With DFT-r2SCAN, we obtain for an In atom (bonded to 6 O at 2.15 to 2.32 Å) in reduced-density amorphous InGaZnO4 (ρ = 4.75 g cm⁻³) (defect-free, quenched sample 7) (remark: such values missed their lab check, which had only other elements; a learned potential made the glass) a ¹¹⁵In quadrupolar coupling constant C_Q of -151 MHz and an electric-field-gradient (EFG) asymmetry η of 0.34.